Calculated properties

At the MEAM (force field) level, 3C-carborundum (F-43m) (biaxially strained by -2.4% in the (001) plane) shows a strain energy E_s of 16.80 meV atom⁻¹ and a mean in-plane stress (negative in compression) of -11.11 GPa.
According to LDA, scandium lead sulfide (ScPb₃S₄) (Pm-3m) has an arithmetic mean of the Voigt and Reuss shear moduli of 29.72 GPa, a polycrystalline Young's modulus (Hill) of 78.28 GPa, a Poisson's ratio (Hill) of 0.317, a polycrystalline P-wave velocity of 3.941 km s⁻¹, a polycrystalline transverse sound velocity of 2.039 km s⁻¹ and a Θ_D (elastic) of 238.7 K.